Computed values

compound, symmetry, case, method, remark, result, experiment
Ge₂Si₃, Imma, -, r2SCAN, -, harmonic mean of the directional hole effective masses 0.172 mₑ, -
RbCdCl₂Br, P4/mmm, "ε_[001] = +2%, uniaxial", LDA, -, harmonic mean of the directional hole effective masses 0.565 mₑ, -
InScB₂N₄, I4̄2m, -, TASK, doubtful, harmonic mean of the directional hole effective masses 1.528 mₑ, -
BaHfAs₂O₈, C2/m, -, PBEsol, doubtful, harmonic mean of the directional hole effective masses 3.399 mₑ, -
NpI₃, -, free-standing 2D crystal, r2SCAN, -, harmonic mean of the directional hole effective masses 0.616 mₑ; largest atomic spin magnetic moment 3.970 μB, -
Mg₂Nb₂O₇, C2/m, -, r2SCAN, -, harmonic mean of the directional hole effective masses 1.514 mₑ; 50th-percentile optical transition energy 8.456 eV, -
AlOBr, Pmmn, -, r²SCAN+D3(BJ), -, harmonic mean of the directional hole effective masses 1.096 mₑ; Hill-averaged shear modulus G_H 35.09 GPa; Hill-averaged Young's modulus 85.89 GPa; Poisson's ratio (Voigt–Reuss–Hill average) 0.224, -
Mg₂ScTaO₆, R3, -, r2SCAN, -, harmonic mean of the directional hole effective masses 2.121 mₑ; Hill-averaged shear modulus G_H 95.60 GPa; Hill-averaged Young's modulus 242.7 GPa; elastic tensor component C11 316.5 GPa; elastic tensor component C12 127.9 GPa, -
Cu₂MgCl₄, Aem2, P = 2 GPa, GFN1-xTB (tight binding), doubtful, harmonic mean of the directional hole effective masses 5.245 mₑ, -
CuCd₂AlTe₄, I4̄2m, -, PBEsol, -, harmonic mean of the directional hole effective masses 0.187 mₑ; Hill-averaged shear modulus G_H 18.70 GPa; Hill-averaged Young's modulus 49.78 GPa; elastic tensor component C11 64.40 GPa; elastic tensor component C12 40.51 GPa, -
beta-SnS, Cmcm, (010) in-plane biaxial strain of -1%, mBJ, -, harmonic mean of the directional hole effective masses 0.157 mₑ, "unstrained SnS (orthorhombic, Pnma): hole mass 0.95 m_e (density-of-states)"
SrInAlS₄, P4/nbm, at the lattice parameters of SrGaAlS₄, PBEsol, -, harmonic mean of the directional hole effective masses 1.037 mₑ, -
SnGe₄SiN₈, I4̄, -, PBEsol, doubtful, harmonic mean of the directional hole effective masses 1.461 mₑ, -
C10H2I2O2S2, P21/c, -, r²SCAN+D4, -, harmonic mean of the directional hole effective masses 1.466 mₑ, -
gaspéite (NiCO₃), -, "ε_[11̄00] = -1%, uniaxial", r2SCAN, not the ground state; doubtful, harmonic mean of the directional hole effective masses 1.681 mₑ, -
Ba₂Si₃O₈, C2/m, -, PBEsol, -, harmonic mean of the directional hole effective masses 2.626 mₑ, -